Calculated properties

Task: estimate the r2SCAN+rVV10//rev-vdW-DF2 result for Ni(CO)4 adspecies on the Al termination of Ni2Al3(10-11) (remark: the same calculation in rev-vdW-DF2 missed its lab check on binding energies).
Answer: harmonic ΔG_ads at 200 °C, 10 Pa -1.01 eV, harmonic ΔG_ads at 300 °C, 10 Pa -0.69 eV and harmonic ΔG_ads at 400 °C, 10 Pa -0.39 eV